| crystal | space group | method | result |
|---|---|---|---|
| CoMnBO5 | P63mc | r²SCAN+U | atomic volume 9 Å³/atom |
| BiGeRuO7 | P1 | r²SCAN+rVV10 | E_f -1.3 eV/atom |